DFT results

ZrCl₄ adsorbed on TiN(111) terminated by a NH monolayer that continues the N sublattice, associative (non-dissociative) adsorption at 1.08 nm⁻²; rev-vdW-DF2 (remark: an idealized termination); length of the shortest adsorbate-to-surface Zr-N bond: 2.31 Å